Pu4O4ICl3 in #107 | SevenNet-0 (machine-learned potential) | bulk modulus K 28 GPa
Ga3AlSiO8 in #8 | r²SCAN | theoretical max. energy gap near EF 3.783 eV | theoretical HOMO-LUMO energy gap ΔEHL 3.783 eV
Ti2Ni2Cu2InAl in #115, neutral Ti vacancy defect (8-fold site), 32-atom cell, from the pure elements | PET-OMat-S (machine-learned potential) | energy of formation 1.9 eV
Sc2As in #129, (101) face, 13.9 Å film | PET-OMAD-S (machine-learned potential) | surface energy per unit area 1.4 J m⁻²
Ag3Cu in #129, (101) face, 8.4 Å film | PBEsol | density of electronic states g(E) within roughly 0.2 eV on either side of the Fermi level 0.361 states/eV per atom
In3Te in R-3m | PBEsol | volume 28 Å3/atom
Fe2Ni5 in #15, (001) face, 12.7 Å film | r²SCAN+rVV10 | electron work function 4.4 eV
La2W2O9 in P-1, Ba substituting for W (5-fold site), 1 in 4 | r²SCAN50 (remark: doubtful) | theoretical max. energy gap near EF 6.596 eV
YHfSb in #129, neutral interstitial H, 24-atom cell, from the pure elements | r²SCAN | energy of formation -0.7 eV
Sc3CoCu2 in #123, (101) face, 9.0 Å film | MS-B86bl | electron work function 3.3 eV
Ti5NbRu6 in #71, (001) face, 19.5 Å film | r²SCAN-L | electron work function 4.4 eV
Hf3Zr7Ga3Sb3 in #189, neutral Ga-on-Hf antisite, 32-atom cell, from the pure elements | MACE-MPA-0 (machine-learned potential) | energy of formation 1.0 eV
BaGaAl in #187 | HSE06 | theoretical bandgap energy 0.0 eV
Cu3Al in #59, Ga at the Cu position (site 1 of 2), 1 in 24 | HISS | density of electronic states g(E) within roughly 0.4 eV on either side of the Fermi level 0.232 states/eV per atom
SrAl2Ge2O8 in #147, S at the O position (2-fold site), 1 in 24 | MACE-MPA-0+D3(BJ) (machine-learned potential) | substitutional energy 3.6 eV
Hf2PtSe3Te3 in #8 | vdW-DF2 (remark: doubtful: it includes the strain energy of another functional's geometry) | formation enthalpy -0.7 eV atom⁻¹